Calculated properties

We ran r²SCAN on Sn3Rh2RuU3 [P-6, #174] and found that its net moment is 0.71 μB/atom.
We ran r²SCAN on the (11-20) surface of MoZr2HfC4 [R3m, #160] (6.5 Å thick) and found that its work function is 3.23 eV.